At the r2SCAN meta-GGA level, Pd migration by the vacancy mechanism in W (Im-3m) (bcc, on W's site, paired with a vacancy of W) shows a 3D migration barrier of 1.92 eV, a highest TS energy among impurity hops of 0.99 eV, a diffusivity activation energy E_A of 4.94 eV, a vacancy formation energy of 3.67 eV and an E_b(sol–vac) (attraction positive) of 0.64 eV.